Computed values

tetragonal iron iridium silicide Fe3Ir4Si (I4/mmm) / PET-OMat-S (machine-learned potential) (remark: not the ground state) / bulk modulus: 156 GPa